Simulation summary

YRh$_{2}$GaGe in P4/nmm, tetragonal / DFT (r2SCAN) / bulk modulus B 148 GPa
K$_{3}$Tl$_{2}$AuO$_{2}$Te in P$\bar{4}$m2, tetragonal / DFT (LDA) / cell volume per atom 26.6 A^3/atom
CdHg$_{3}$PbSe$_{5}$ in Imm2, orthorhombic / PBE0 / calculated minimum direct energy gap 1.125 eV
La$_{2}$Cu$_{4}$GeSb$_{3}$ in P$\bar{4}$m2, tetragonal / DFT (r2SCAN) / calculated band gap 0.00 eV
CdRuNi$_{2}$C in P4/mmm, tetragonal / DFT (r2SCAN) / elastic stiffness constant C$_{33}$ 485.1 GPa / elastic stiffness constant C$_{44}$ 84.98 GPa / ν$_{VRH}$ 0.309 / longitudinal wave velocity of the polycrystalline aggregate 6.030 km s⁻¹ / transverse wave speed c$_{T}$ in a polycrystalline solid 3.172 km s⁻¹ / elastic-constant Debye temperature T$_{D}$ 461.2 K
Co2PtNiN in P4/mmm, at 10 GPa / hybrid DFT (HSE06) / cell volume per atom 10.9 A^3/atom
Al$_{5}$N$_{3}$As$_{2}$ in I4/mmm, tetragonal / DFT (r2SCAN) / mean density of states in a window of roughly ±0.2 eV centred on E$_{F}$ 0.119 states/eV per atom
CsNiO$_{2}$ in Cmcm, orthorhombic, non-spin-polarized / DFT (PBEsol) / total energy minus that of the run with ferromagnetic starting moments 41.89 meV per Ni atom